{"formula": "tetragonal ordered Sn0.5Ge0.5Pb3", "sg": "P-42m, no. 111", "xc": "PBEsol", "density of states within about 0.2 eV of the Fermi level [states/eV per atom]": 0.256}